According to rSCAN, Sb$_2$WO$_6$ (Aea2) (remark: doubtful: it relaxed to a cell whose proportions differ from the given one's by over 8%) has a hole eff. mass (directional harmonic avg.) of 1.350 mₑ.